Computed values

Crystal & Space group & System & Method & Result \\
\hline
triclinic Cu1 Li7 O10 Te2 & P$\bar{1}$, no. 2 & partner: Ag(001) & r2SCAN+rVV10 & adhesion energy per unit area on Ag(001) calculated with r2SCAN+rVV10 1.04 J m⁻²; wetting ratio W$_{ad}$/2γ with Ag(001) (r²SCAN+rVV10) 0.41; interface energy with Ag(001) (r2SCAN+rVV10) 1.03 J m⁻² \\
monoclinic B12 Be1 N2 & C2/c, no. 15 & partner: Ag(001) & r2SCAN+rVV10 & adhesion energy per unit area on Ag(001) calculated with r2SCAN+rVV10 2.62 J m⁻² \\